DFT results

Crystal  Space group  Case  Functional  Remark  Energy of formation [eV per atom]  expt.
rhombohedral Mg$_2$SnPb$_2$S$_5$  R3m  -  GGA-PBEsol  -  -0.85  -
orthorhombic Nb$_6$BC$_3$  Amm2  -  r2SCAN meta-GGA  -  -0.37  -
antiperovskite SnCa$_3$O  Pm$\bar{3}$m  -  DFT-LDA  -  -1.80  -
orthorhombic GeSc$_2$Se$_2$Te$_2$  Imm2  -  r2SCAN meta-GGA  -  -1.12  -
orthorhombic GeBi$_2$Se$_2$Te$_2$  Imm2  -  WC  -  -0.13  -
HfZr2TiSe8  P-42m  -  GGA-PBE  -  -1.00  -
beta-copper mercury iodide  I$\bar{4}$2m  -  rSCAN  doubtful: it includes the strain energy of another functional's geometry  -0.42  -
cubic ZnMn$_3$C  Pm$\bar{3}$m  -  GGA-PBEsol  -  -0.05  -
hexagonal SnMgO$_2$  P$\bar{6}$m2  -  GGA-PBEsol  -  -1.57  -
rhombohedral VGe$_2$Bi  R3m  -  r²SCAN+rVV10  doubtful: it includes the strain energy of another functional's geometry  0.27  -
Mg6ZnO7  R-3m  -  GGA-PBE  -  -2.49  -
rhombohedral cadmium chloride  R$\bar{3}$m  -  DFT-LDA  -  -1.49  formation enthalpy = -391.5 kJ/mol, or -1.353 eV/atom (298 K)
trigonal Zn$_2$HgMgS$_4$  P3m1  -  GGA-PBEsol  doubtful: it includes the strain energy of another functional's geometry  -0.77  -
cubic CoBaP  P2$_1$3  -  GGA-PBE  -  -0.70  -
tetragonal PTO  P4mm  -  GGA-PBEsol  -  -2.42  formation enthalpy = -1198.7 kJ/mol (macedonite, 298.15 K)
rhombohedral TiSnC$_2$  R$\bar{3}$m  -  SevenNet-l3i5 (machine-learned potential)  -  0.35  -
CrFePtNi  Pmm2  -  GGA-PBEsol  -  -0.11  -
monoclinic W$_3$NbSe$_5$Te$_3$  Cm  -  rev-vdW-DF2  -  -0.43  -
rhombohedral Ta$_2$LiKO$_6$  R32  -  GGA-PBEsol  -  -2.70  -
TaGeC2  P3m1  P3m1 order with 12% unlike pairs  r2SCAN meta-GGA  -  0.12  -
trigonal ScIn$_2$Cu$_3$O$_6$  P$\bar{3}$m1  -  MACE-MPA-0 (machine-learned potential)  -  -1.69  -
cubic Y$_4$PS$_3$  Pm$\bar{3}$m  -  GGA-PBEsol  -  -2.10  -
Ni2AlO4  Fd-3m  -  GGA-PBEsol  -  -1.52  -
monoclinic ordered Zr$_{0.5}$Ti$_{0.5}$Cu  Cm  -  DFT-LDA  doubtful: it includes the strain energy of another functional's geometry  -0.05  -
tetragonal FeVN$_2$  P$\bar{4}$m2  -  r2SCAN meta-GGA  doubtful: it includes the strain energy of another functional's geometry  -0.52  -
orthorhombic tin dioxide  Fddd  -  TPSS  doubtful: it includes the strain energy of another functional's geometry  -1.26  SnO2 (rutile, P42/mnm): formation enthalpy = -138.8 kcal/mol, or -2.006 eV/atom
trigonal VHf$_2$CN$_2$  P$\bar{3}$m1  -  r2SCAN meta-GGA  doubtful  -1.43  -
rhombohedral Co$_3$RuLi$_4$O$_8$  R$\bar{3}$m  -  GGA-PBE  -  -1.42  -
tetragonal ZrAu$_4$S$_4$  I$\bar{4}$2m  -  GGA-PBEsol  -  -0.27  -
HfTa2N3  P-3m1  -  DFT-LDA  doubtful: it includes the strain energy of another functional's geometry  -1.60  -
CdNiPCl  I-4m2  -  DFT-LDA  doubtful: it includes the strain energy of another functional's geometry  -0.05  -
rhombohedral Pb$_3$Si  R3m  -  GGA-PBE  -  0.40  -